First-principles data

Within DD-r2SCAN, interstitial C in monoclinic HfO2 [P21/c] (net spin 0 μB at charge +2 and 1 μB at charge +1) is found to have a mass-weighted displacement ΔQ between charge states +2 and +1 of 2.65 amu^½ Å and a peak atomic displacement for the +2/+1 charge-state pair of 0.16 Å.